Calculated properties

r2SCAN, of the electrons alone, at long wavelengths gives TlNbO3 [Fd-3m] a refractive index of 2.650 and a double refraction of 0.000.
r2SCAN, of the electrons alone, at long wavelengths predicts that Li2GeS3 [#12] has a refractive index of 2.624 and a double refraction of 0.307.
r2SCAN, of the electrons alone, at long wavelengths predicts that Li2SeO4·H2O [P21] has a refractive index of 1.531 and a double refraction of 0.038.
r2SCAN, of the electrons alone, at long wavelengths gives K4Nb3SbO12 [#160] a refractive index of 2.181 and a double refraction of 0.022.